wolframite-type NbScO4 (space group P2/c, #13), +3% biaxial strain in the (001) plane, other dimensions held | PBEsol | ΔE vs. the undeformed cell 24.46 meV atom⁻¹ | direction-averaged in-plane stress σ_ip (positive for tension) 10.60 GPa
trigonal Ga2In2As3Sb (space group P3m1, #156), -0.5% biaxial strain in the (0001) plane | rev-vdW-DF2 | ΔE vs. the undeformed cell 0.509 meV atom⁻¹ | direction-averaged in-plane stress σ_ip (positive for tension) -0.556 GPa
tetragonal GaInCu2Te4 (space group I-42m, #121), +1% biaxial strain in the (001) plane | LDA | ΔE vs. the undeformed cell 1.073 meV atom⁻¹ | direction-averaged in-plane stress σ_ip (positive for tension) 0.606 GPa
tetragonal Zn3CdTe4 (space group P-4m2, #115), +0.8% biaxial strain in the (001) plane | Stillinger-Weber (force field) | ΔE vs. the undeformed cell 0.886 meV atom⁻¹ | direction-averaged in-plane stress σ_ip (positive for tension) 0.593 GPa